| crystal | symmetry | method | remark | result |
|---|---|---|---|---|
| orthorhombic ZnSiN2 | Pna21 | MS-B86bl | - | electron band mass 0.33 m_0 |
| Nb₂Ag | P4/nmm | DFT-r2SCAN | - | volume 17.8 A^3/atom |
| Rh₂Cd₃ | P3̄m1 | DFT-PBEsol | - | lowest optical-branch frequency at the BZ center (negative for an imaginary mode) 92.86 cm⁻¹ |
| KAuTeSe₂ | C2/c | PET-OMat-S+D3(BJ) (machine-learned potential) | without LO-TO splitting | highest optical phonon frequency at Γ 227 cm⁻¹ |